{"compound": "galena (lead sulfide)", "system": "Sb_S, atoms exchanged with reservoirs of the pure elements", "method": "rev-vdW-DF2 with HSE06 band edges", "remark": "not checked against measurements", "formation energy (E_F = E_g/2) [eV]": 1.92, "favored charge state for the Fermi level at the gap center [e]": -1}